Sr2ZrSnO6 (space group #87), +2% (110) biaxial strain, out-of-plane dimension fixed
functional: PBEsol
energy relative to the unstrained structure: 12.90 meV/atom
average in-plane stress (σ_xx + σ_yy)/2 (tensile > 0): 7.388 GPa

TiTaVSi6 (space group #3), (001) biaxial strain, ε = -3%
functional: MACE-MPA-0 (machine-learned potential)
energy relative to the unstrained structure: 40.78 meV/atom
average in-plane stress (σ_xx + σ_yy)/2 (tensile > 0): -16.52 GPa

cubic SrTiO3 (space group #221), uniaxially strained by +3% along [001]
functional: r2SCAN+D3(BJ)
energy relative to the unstrained structure: 9.369 meV/atom
axial stress under uniaxial loading (tensile positive): 8.139 GPa

In7Ga (space group #65), +1.5% strain along the [100] axis, no transverse cell relaxation
functional: PBE
remark: doubtful
energy relative to the unstrained structure: 1.202 meV/atom

InGaZnO4 (space group #160), (0001) biaxial strain, ε = -0.75%
functional: r2SCAN
energy relative to the unstrained structure: 1.154 meV/atom
average in-plane stress (σ_xx + σ_yy)/2 (tensile > 0): -2.206 GPa

Mo2S3Te (space group #187), +2% (0001) biaxial strain, out-of-plane dimension fixed
functional: MACE-MPA-0+D3(BJ) (machine-learned potential)
energy relative to the unstrained structure: 12.52 meV/atom
average in-plane stress (σ_xx + σ_yy)/2 (tensile > 0): 4.923 GPa

In6AlAs7 (space group #8), uniaxially strained by +0.8% along [100]
functional: PBEsol
energy relative to the unstrained structure: 0.302 meV/atom
axial stress under uniaxial loading (tensile positive): 0.440 GPa

InScN2 (space group #33), uniaxially strained by -2.4% along [100]
functional: PET-OMAD-S (machine-learned potential)
energy relative to the unstrained structure: 2.940 meV/atom
axial stress under uniaxial loading (tensile positive): -2.690 GPa

SrCaZrTiO6 (space group #112), uniaxially strained by -1% along [001]
functional: rigid-ion Morse (force field)
energy relative to the unstrained structure: 1.306 meV/atom
axial stress under uniaxial loading (tensile positive): -3.353 GPa

Sr2FeTaO6 (space group #123), uniaxially strained by +0.5% along [100]
functional: MACE-MPA-0 (machine-learned potential)
energy relative to the unstrained structure: 0.249 meV/atom
axial stress under uniaxial loading (tensile positive): 1.212 GPa

FeCo2NiB4 (space group #6), (100) biaxial strain, ε = -4.5%
functional: PBE
remark: doubtful
energy relative to the unstrained structure: 50.69 meV/atom

Zr5Al2C3 (space group #166), (0001) biaxial strain, ε = -4.5%
functional: SevenNet-l3i5 (machine-learned potential)
energy relative to the unstrained structure: 63.53 meV/atom
average in-plane stress (σ_xx + σ_yy)/2 (tensile > 0): -14.79 GPa

TaW (space group Cmme), +1% biaxial strain in the (100) plane, other dimensions held
functional: PET-OMAD-S (machine-learned potential)
energy relative to the unstrained structure: 5.032 meV/atom
average in-plane stress (σ_xx + σ_yy)/2 (tensile > 0): 4.760 GPa

TiAl (space group #129), +3% strain along the [110] axis, no transverse cell relaxation
functional: PBEsol
remark: doubtful
energy relative to the unstrained structure: 5.907 meV/atom

CsH2PO4 (space group #4), (001) biaxial strain, ε = -2.4%
functional: PBE+D3(BJ)
energy relative to the unstrained structure: 3.505 meV/atom
average in-plane stress (σ_xx + σ_yy)/2 (tensile > 0): -1.637 GPa

LaScTa2O8 (space group #8), uniaxially strained by +2% along [100]
functional: PBEsol
energy relative to the unstrained structure: 1.443 meV/atom
axial stress under uniaxial loading (tensile positive): 2.054 GPa

Sn3SeTe2 (space group #12), +1.6% strain along the [010] axis, no transverse cell relaxation
functional: r2SCAN
energy relative to the unstrained structure: 1.869 meV/atom
axial stress under uniaxial loading (tensile positive): 1.226 GPa

SnSiO4 (space group #5), (010) biaxial strain, ε = +2.4%
functional: MACE-MPA-0+D3(BJ) (machine-learned potential)
energy relative to the unstrained structure: 4.796 meV/atom
average in-plane stress (σ_xx + σ_yy)/2 (tensile > 0): 1.838 GPa

In4GaAs3Sb2 (space group #8), (010) biaxial strain, ε = +1.6%
functional: PET-OMAD-S+D3(BJ) (machine-learned potential)
energy relative to the unstrained structure: 4.295 meV/atom
average in-plane stress (σ_xx + σ_yy)/2 (tensile > 0): 1.494 GPa

In6As5Sb (space group #156), (11-20) biaxial strain, ε = -3%
functional: PBEsol
energy relative to the unstrained structure: 16.44 meV/atom
average in-plane stress (σ_xx + σ_yy)/2 (tensile > 0): -3.076 GPa

B2 TiCo (space group Pm-3m), -2.25% uniaxial strain along [111]
functional: MEAM (force field)
energy relative to the unstrained structure: 6.329 meV/atom
axial stress under uniaxial loading (tensile positive): -7.350 GPa

GeSi2O6 (space group #5), (001) biaxial strain, ε = +0.8%
functional: SevenNet-l3i5 (machine-learned potential)
energy relative to the unstrained structure: 0.361 meV/atom
average in-plane stress (σ_xx + σ_yy)/2 (tensile > 0): 0.553 GPa

pyrophanite (MnTiO3), strained +2.25% in shear between [1-100] and [11-20]
functional: rigid-ion Morse (force field)
energy relative to the unstrained structure: 1.608 meV/atom
shear stress τ: 2.034 GPa

MgZnSi2N4 (space group #4), uniaxially strained by -4.5% along [001]
functional: PBE
energy relative to the unstrained structure: 18.27 meV/atom
axial stress under uniaxial loading (tensile positive): -12.20 GPa

Al2AsSb (space group #115), (001) biaxial strain, ε = +2%
functional: MACE-MPA-0 (machine-learned potential)
energy relative to the unstrained structure: 4.730 meV/atom
average in-plane stress (σ_xx + σ_yy)/2 (tensile > 0): 1.398 GPa

WMoSe4, sheet, +2% biaxial strain in its plane
functional: GFN1-xTB (tight binding)
energy relative to the unstrained structure: 8.279 meV/atom
average in-plane stress (tensile positive): 2.013 N/m

HfSn3O8 (space group #12), +2.4% (001) biaxial strain, out-of-plane dimension fixed
functional: SevenNet-l3i5 (machine-learned potential)
energy relative to the unstrained structure: 18.67 meV/atom
average in-plane stress (σ_xx + σ_yy)/2 (tensile > 0): 9.392 GPa

Nb2Mo4IrPt (space group #6), uniaxially strained by +0.8% along [010]
functional: PET-OMAD-S (machine-learned potential)
energy relative to the unstrained structure: 1.019 meV/atom
axial stress under uniaxial loading (tensile positive): 2.635 GPa

tetragonal perovskite PbTiO3, (001) biaxial strain, ε = +1%
functional: PBE
energy relative to the unstrained structure: 1.397 meV/atom
average in-plane stress (σ_xx + σ_yy)/2 (tensile > 0): 1.483 GPa

GaAlN2 (space group #6), (100) biaxial strain, ε = +0.75%
functional: PBEsol
energy relative to the unstrained structure: 1.698 meV/atom
average in-plane stress (σ_xx + σ_yy)/2 (tensile > 0): 4.165 GPa

In5Ga2PAs6 (space group #160), (0001) biaxial strain, ε = -0.75%
functional: PBEsol
energy relative to the unstrained structure: 1.218 meV/atom
average in-plane stress (σ_xx + σ_yy)/2 (tensile > 0): -0.951 GPa

HfGeO4 (space group #88), +2.25% strain along the [110] axis, no transverse cell relaxation
functional: r2SCAN
energy relative to the unstrained structure: 6.719 meV/atom
axial stress under uniaxial loading (tensile positive): 9.114 GPa